Formula & Space group & Theory & N(E) within ~0.2 eV of E_F [states/eV per atom] & Spin polarization near the Fermi level [%] & Largest single-site spin moment (m_max) [μB] \\
\hline
Al1 Co4 Ga1 Sn2 & Pmmm, No. 47 & r2SCAN meta-GGA & 0.286 & 20.58 & 0.890 \\